First-principles data

[transition-state theory with Eckart tunneling on ωB97M-V//ωB97X-D3(BJ)] SiH3CH2 + H2O abstraction channel of the gas-phase SiH3CH3 + OH reaction: log10 of the bimolecular rate constant in cm³/(molecule·s) at 100 °C (high-pressure limit) = -12.5, log10 of the bimolecular rate constant in cm³/(molecule·s) at 200 °C (high-pressure limit) = -12.3, log10 of the bimolecular rate constant in cm³/(molecule·s) at 300 °C (high-pressure limit) = -12.1, log10 of the bimolecular rate constant in cm³/(molecule·s) at 400 °C (high-pressure limit) = -12.0
[transition-state theory with Eckart tunneling on CCSD(T)//ωB97X-D3(BJ)] formation of IrHCl4 from IrCl3 and HCl by gas-phase oxidative addition (remark: the same calculation in ωB97M-V missed its lab check on rates; may be far slower at low pressure; strong spin-orbit coupling is left out; its basis overbinds saddles with such heavy atoms, so the barrier is probably too low): log10 of the bimolecular rate constant in cm³/(molecule·s) at 100 °C (high-pressure limit) = -13.5, log10 of the bimolecular rate constant in cm³/(molecule·s) at 200 °C (high-pressure limit) = -13.4, log10 of the bimolecular rate constant in cm³/(molecule·s) at 300 °C (high-pressure limit) = -13.4, log10 of the bimolecular rate constant in cm³/(molecule·s) at 400 °C (high-pressure limit) = -13.3
[transition-state theory with Eckart tunneling on r2SCAN-D4//ωB97X-D3(BJ)] the gas-phase reaction MoOF4 + cyclo[NHSiH2NHSiH2] → Mo(cyclo[NSiH2NHSiH2])(OH)F4, second reactant: a molecular model of a silazane ring of two Si; surface modeled: silicon nitride (remark: not checked against measurements; a structure keeps a stray imaginary mode): log10 of the bimolecular rate constant in cm³/(molecule·s) at 100 °C (high-pressure limit) = -30.6, log10 of the bimolecular rate constant in cm³/(molecule·s) at 200 °C (high-pressure limit) = -27.4, log10 of the bimolecular rate constant in cm³/(molecule·s) at 300 °C (high-pressure limit) = -25.2, log10 of the bimolecular rate constant in cm³/(molecule·s) at 400 °C (high-pressure limit) = -23.7
[transition-state theory with Eckart tunneling on r2SCAN-D4//ωB97X-D3(BJ)] gas-phase reaction Hf(MeCp)2(CH3)2 + Si(NH2)4 → Hf(NHSi(NH2)3)(MeCp)2(CH3) + CH4, second reactant: a molecular model of an amino group; surface modeled: silicon nitride (remark: not checked against measurements): log10 of the bimolecular rate constant in cm³/(molecule·s) at 100 °C (high-pressure limit) = -24.2, log10 of the bimolecular rate constant in cm³/(molecule·s) at 200 °C (high-pressure limit) = -22.8, log10 of the bimolecular rate constant in cm³/(molecule·s) at 300 °C (high-pressure limit) = -21.8, log10 of the bimolecular rate constant in cm³/(molecule·s) at 400 °C (high-pressure limit) = -21.0
[transition-state theory with Eckart tunneling on ωB97M-V//ωB97X-D3(BJ)] gas-phase reaction C6H5NH2 + SiH(NH2)3 → H2 + Si(NH2)3(NHC6H5), second reactant: a molecular model of a hydride on nitride; surface modeled: silicon nitride (remark: not checked against measurements): log10 of the bimolecular rate constant in cm³/(molecule·s) at 100 °C (high-pressure limit) = -34.9, log10 of the bimolecular rate constant in cm³/(molecule·s) at 200 °C (high-pressure limit) = -31.1, log10 of the bimolecular rate constant in cm³/(molecule·s) at 300 °C (high-pressure limit) = -28.5, log10 of the bimolecular rate constant in cm³/(molecule·s) at 400 °C (high-pressure limit) = -26.7
[transition-state theory with Eckart tunneling on r2SCAN-D4//ωB97X-D3(BJ)] vapor-phase reaction of (acetylacetonato)(1,5-cyclooctadiene)rhodium with Si2H6 yielding Rh(SiH3)2(acac)(cod), acac: acetylacetonate, cod: 1,5-cyclooctadiene (remark: the same calculation in ωB97M-V missed its lab check on rates; may be far slower at low pressure): log10 of the bimolecular rate constant in cm³/(molecule·s) at 100 °C (high-pressure limit) = -21.8, log10 of the bimolecular rate constant in cm³/(molecule·s) at 200 °C (high-pressure limit) = -20.4, log10 of the bimolecular rate constant in cm³/(molecule·s) at 300 °C (high-pressure limit) = -19.5, log10 of the bimolecular rate constant in cm³/(molecule·s) at 400 °C (high-pressure limit) = -18.8
[transition-state theory with Eckart tunneling on r2SCAN-D4//ωB97X-D3(BJ)] the gas-phase ligand exchange RhCl(PF3)2 + Al(CH3)3 → Rh(CH3)(PF3)2 + Al(CH3)2Cl (remark: not checked against measurements; in ωB97M-V at 300 °C it's limited by collisions, so only an upper bound; overstated, as the saddle lies below the reactants; the pair may be trapped as a complex): log10 of the bimolecular rate constant in cm³/(molecule·s) at 100 °C (high-pressure limit) = -9.5, log10 of the bimolecular rate constant in cm³/(molecule·s) at 200 °C (high-pressure limit) = -9.5, log10 of the bimolecular rate constant in cm³/(molecule·s) at 300 °C (high-pressure limit) = -9.4, log10 of the bimolecular rate constant in cm³/(molecule·s) at 400 °C (high-pressure limit) = -9.4
[transition-state theory with Eckart tunneling on r2SCAN-D4//ωB97X-D3(BJ)] gas-phase oxidative addition Rh(EtCp)(CO) + NH3 → RhH(EtCp)(NH2)(CO) (remark: the same calculation in ωB97M-V missed its lab check on rates; may be far slower at low pressure; the pair may be trapped as a complex): log10 of the bimolecular rate constant in cm³/(molecule·s) at 100 °C (high-pressure limit) = -11.5, log10 of the bimolecular rate constant in cm³/(molecule·s) at 200 °C (high-pressure limit) = -12.1, log10 of the bimolecular rate constant in cm³/(molecule·s) at 300 °C (high-pressure limit) = -12.4, log10 of the bimolecular rate constant in cm³/(molecule·s) at 400 °C (high-pressure limit) = -12.5
[transition-state theory with Eckart tunneling on ωB97M-V//ωB97X-D3(BJ)] protolytic elimination of CH4 from Al(CH3)3 + HCOOH to form Al(HCOO)(CH3)2 in the gas phase (remark: this method missed its lab check on rates; in ωB97M-V at 300 °C it's limited by collisions, so only an upper bound; overstated, as the saddle lies below the reactants): log10 of the bimolecular rate constant in cm³/(molecule·s) at 100 °C (high-pressure limit) = -9.4, log10 of the bimolecular rate constant in cm³/(molecule·s) at 200 °C (high-pressure limit) = -9.3, log10 of the bimolecular rate constant in cm³/(molecule·s) at 300 °C (high-pressure limit) = -9.3, log10 of the bimolecular rate constant in cm³/(molecule·s) at 400 °C (high-pressure limit) = -9.5
[transition-state theory with Eckart tunneling on ωB97M-V//ωB97X-D3(BJ)] the gas-phase abstraction Ru(PhEt)(chd) + H → Ru(cyclo[C(CHCH3)CHCHCHCHCH])(chd) + H2, PhEt: ethylbenzene, chd: 1,3-cyclohexadiene (remark: not checked against measurements): log10 of the bimolecular rate constant in cm³/(molecule·s) at 100 °C (high-pressure limit) = -14.6, log10 of the bimolecular rate constant in cm³/(molecule·s) at 200 °C (high-pressure limit) = -13.9, log10 of the bimolecular rate constant in cm³/(molecule·s) at 300 °C (high-pressure limit) = -13.4, log10 of the bimolecular rate constant in cm³/(molecule·s) at 400 °C (high-pressure limit) = -13.0
[transition-state theory with Eckart tunneling on PW6B95-D3(BJ)//ωB97X-D3(BJ)] the gas-phase ligand exchange SiCl(CH3)3 + SiH3N(CH3)2 → Si(CH3)3(N(CH3)2) + SiH3Cl (remark: not checked against measurements): log10 of the bimolecular rate constant in cm³/(molecule·s) at 100 °C (high-pressure limit) = -32.4, log10 of the bimolecular rate constant in cm³/(molecule·s) at 200 °C (high-pressure limit) = -29.1, log10 of the bimolecular rate constant in cm³/(molecule·s) at 300 °C (high-pressure limit) = -26.9, log10 of the bimolecular rate constant in cm³/(molecule·s) at 400 °C (high-pressure limit) = -25.3
[transition-state theory with Eckart tunneling on ωB97M-V//ωB97X-D3(BJ)] PtCl2(CO)2 + CH3CH(CH3)OH → Pt(CH3CH(CH3)O)Cl(CO)2 + HCl (protonolysis, gas phase) (remark: this method missed its lab check on rates): log10 of the bimolecular rate constant in cm³/(molecule·s) at 100 °C (high-pressure limit) = -26.9, log10 of the bimolecular rate constant in cm³/(molecule·s) at 200 °C (high-pressure limit) = -24.5, log10 of the bimolecular rate constant in cm³/(molecule·s) at 300 °C (high-pressure limit) = -23.0, log10 of the bimolecular rate constant in cm³/(molecule·s) at 400 °C (high-pressure limit) = -21.9
[transition-state theory with Eckart tunneling on r2SCAN-D4//ωB97X-D3(BJ)] H + TiCl4 → HCl + TiCl3 (abstraction, gas phase) (remark: not checked against measurements): log10 of the bimolecular rate constant in cm³/(molecule·s) at 100 °C (high-pressure limit) = -10.3, log10 of the bimolecular rate constant in cm³/(molecule·s) at 200 °C (high-pressure limit) = -10.1, log10 of the bimolecular rate constant in cm³/(molecule·s) at 300 °C (high-pressure limit) = -10.0, log10 of the bimolecular rate constant in cm³/(molecule·s) at 400 °C (high-pressure limit) = -9.9
[transition-state theory with Eckart tunneling on ωB97M-V//ωB97X-D3(BJ)] gas-phase reaction HN(CH3)2 + Si(OH)(OSiH3)3 → H2O + Si(OSiH3)3(N(CH3)2), second reactant: a molecular model of a lone silanol; surface modeled: silica (remark: not checked against measurements): log10 of the bimolecular rate constant in cm³/(molecule·s) at 100 °C (high-pressure limit) = -30.4, log10 of the bimolecular rate constant in cm³/(molecule·s) at 200 °C (high-pressure limit) = -27.6, log10 of the bimolecular rate constant in cm³/(molecule·s) at 300 °C (high-pressure limit) = -25.7, log10 of the bimolecular rate constant in cm³/(molecule·s) at 400 °C (high-pressure limit) = -24.3
[transition-state theory with Eckart tunneling on PW6B95-D3(BJ)//ωB97X-D3(BJ)] gas-phase silylation Rh(EtCp)(chd) + SiH4 → Rh(SiH3)(chd) + EtCpH, EtCpH: 1-ethylcyclopentadiene, chd: 1,3-cyclohexadiene (remark: not checked against measurements; part of the path wasn't followed, so the barrier may be higher): log10 of the bimolecular rate constant in cm³/(molecule·s) at 100 °C (high-pressure limit) = -33.3, log10 of the bimolecular rate constant in cm³/(molecule·s) at 200 °C (high-pressure limit) = -27.9, log10 of the bimolecular rate constant in cm³/(molecule·s) at 300 °C (high-pressure limit) = -25.1, log10 of the bimolecular rate constant in cm³/(molecule·s) at 400 °C (high-pressure limit) = -23.3
[transition-state theory with Eckart tunneling on PW6B95-D3(BJ)//ωB97X-D3(BJ)] the gas-phase reaction WCl5 + HOSiH2OSiH2OH → W(OSiH2OSiH2OH)Cl4 + HCl, path: proton relay through the neighboring OH; second reactant: a molecular model of a pair of neighbouring silanols; surface modeled: silica (remark: not checked against measurements; the direct proton transfer may be lower; overstated, as the saddle lies below the reactants; strong spin-orbit coupling is left out): log10 of the bimolecular rate constant in cm³/(molecule·s) at 100 °C (high-pressure limit) = -12.3, log10 of the bimolecular rate constant in cm³/(molecule·s) at 200 °C (high-pressure limit) = -13.3, log10 of the bimolecular rate constant in cm³/(molecule·s) at 300 °C (high-pressure limit) = -13.8, log10 of the bimolecular rate constant in cm³/(molecule·s) at 400 °C (high-pressure limit) = -14.2